First-principles data

tetragonal SnCdAu2S4 in I-42m, no. 121 was studied in HSE06, where its m_e* equals 0.06 m_e.
rhombohedral Cr2LiIO6 in R3, no. 146 was studied in r2SCAN, where its m_e* equals 1.34 m_e.
Experimentally, unstrained SnO2 (P42/mnm) has an electron mass of 0.3 m_e (density-of-states). rutile SnO2 (+1.5% equibiaxial strain in (100)) was studied in HSE06, where its m_e* equals 0.22 m_e.
Within r2SCAN+rVV10, rhombohedral SnGe3Se2Te2 in R3m, no. 160 is found to have a m_e* of 0.31 m_e.
Within LDA, trigonal Mo2W2SeTe7 in P3m1, no. 156 is found to have a m_e* of 0.76 m_e.
ZrMo2Se8 in P-3m1 was studied in TPSS (remark: doubtful: the gap is so narrow that the bands may be inverted), where its m_e* equals 0.74 m_e.
monoclinic Al2Sc2YN5 in C2/m, no. 12 was studied in r2SCAN, where its m_e* equals 0.41 m_e.
Within rev-vdW-DF2, tetragonal Sn3MgO4 in P4mm, no. 99 is found to have a m_e* of 0.49 m_e.
Within r2SCAN+D4, monoclinic C2H8AtN in C2/m, no. 12 is found to have a m_e* of 0.69 m_e.
Within LDA, monoclinic AuCl3 in P21/c, no. 14 (at 4 gigapascals) is found to have a m_e* of 1.93 m_e.
Within PBEsol, MgZn5Te6 in P3m1 is found to have a m_e* of 0.09 m_e.
orthorhombic Cl in Pbca, no. 61 (at 8 gigapascals) was studied in HSE12s, where its m_e* equals 0.94 m_e.
Within LDA, K4HgP2 in R-3m is found to have a m_e* of 0.30 m_e.
Within r2SCAN, tetragonal CdBr2 in I-42d, no. 122 is found to have a m_e* of 0.38 m_e.
monoclinic ScLaH2I4 in C2/m, no. 12 was studied in rVV10 (remark: doubtful), where its m_e* equals 1.92 m_e.
Within mBEEF, monoclinic SiF4 in C2/c, no. 15 is found to have a m_e* of 0.65 m_e.